Computed values

## HfO(C2O4) (space group R-3m)
r²SCAN+rVV10 results
ρ: 3.63 g/cc
energy relative to competing phases: 167 meV atom⁻¹
cohesion energy: 6.60 eV atom⁻¹

## rhombohedral ZnW3Hf2 (space group R-3m)
r2SCAN results
ρ: 15.32 g/cc
energy relative to competing phases: 179 meV atom⁻¹
cohesion energy: 6.37 eV atom⁻¹
Fermi-level density of states: 1.01 per eV per atom

## monoclinic VAgNO5 (space group C2)
r²SCAN+U+rVV10 results
ρ: 4.34 g/cc
energy relative to competing phases: 29 meV atom⁻¹

## Pt3InAs5 (space group Pca21)
r²SCAN+rVV10 results
ρ: 10.57 g/cc
energy relative to competing phases: 110 meV atom⁻¹
cohesion energy: 4.52 eV atom⁻¹
Fermi-level density of states: 0.29 per eV per atom

## monoclinic IrSiO4 (space group P21)
r2SCAN results
ρ: 6.69 g/cc
energy relative to competing phases: 78 meV atom⁻¹
cohesion energy: 5.77 eV atom⁻¹
Fermi-level density of states: 0.22 per eV per atom

## monoclinic Ta2AuCuSe5 (space group P21/m)
r²SCAN+rVV10 results
ρ: 8.78 g/cc
energy relative to competing phases: 64 meV atom⁻¹
cohesion energy: 4.88 eV atom⁻¹
Fermi-level density of states: 0.35 per eV per atom

## orthorhombic SnSi6 (space group Cmmm)
r2SCAN results
ρ: 3.21 g/cc
energy relative to competing phases: 50 meV atom⁻¹
cohesion energy: 4.42 eV atom⁻¹
Fermi-level density of states: 0.10 per eV per atom

## monoclinic V2SnO5 (space group C2/c)
r²SCAN+U results
ρ: 5.75 g/cc
energy relative to competing phases: 28 meV atom⁻¹

## rhombohedral Mo3CaP (space group R3m)
r2SCAN results
ρ: 6.32 g/cc
energy relative to competing phases: 231 meV atom⁻¹
cohesion energy: 4.78 eV atom⁻¹
Fermi-level density of states: 0.48 per eV per atom

## trigonal AuRh5C4 (space group P3)
r2SCAN results
ρ: 9.95 g/cc
energy relative to competing phases: 76 meV atom⁻¹
cohesion energy: 6.03 eV atom⁻¹
Fermi-level density of states: 0.77 per eV per atom

## K3FeO2 (space group P41212)
r2SCAN results
ρ: 2.56 g/cc
energy relative to competing phases: 36 meV atom⁻¹
cohesion energy: 3.39 eV atom⁻¹

## tetragonal CoThC (space group P42/mmc)
r2SCAN results
ρ: 10.10 g/cc
energy relative to competing phases: 2 meV atom⁻¹
cohesion energy: 6.40 eV atom⁻¹
Fermi-level density of states: 0.43 per eV per atom

## tetragonal Ca2C (space group P42/mnm)
r2SCAN results
ρ: 2.13 g/cc
energy relative to competing phases: 383 meV atom⁻¹
cohesion energy: 3.70 eV atom⁻¹
Fermi-level density of states: 0.18 per eV per atom

## Ca2CuIn (space group C2/m)
r2SCAN results
ρ: 3.82 g/cc
energy relative to competing phases: 58 meV atom⁻¹
cohesion energy: 2.93 eV atom⁻¹
Fermi-level density of states: 0.61 per eV per atom

## monoclinic Si2Sb2Te (space group P21/c)
r²SCAN+rVV10 results
ρ: 4.83 g/cc
energy relative to competing phases: 103 meV atom⁻¹
cohesion energy: 3.49 eV atom⁻¹
Fermi-level density of states: 0.19 per eV per atom

## ZrVO3 (space group Pnma)
r²SCAN+U results
ρ: 5.81 g/cc
energy relative to competing phases: 85 meV atom⁻¹